Simulation summary

gaseous TiF4(PMe3)⁻, doublet, anion of: tetrafluoro(trimethylphosphine)titanium by ωB97X-D3(BJ) => shortest distance from the central titanium atom to a ligand fluorine atom 1.880 Å, max. central atom-ligand distance d(Ti-F) 1.920 Å, internuclear separation R(Ti–P) 2.682 Å, smallest F–Ti–F bond angle 97 deg, largest F–Ti–F bond angle 134 deg, min ∠F-Ti-P 75 deg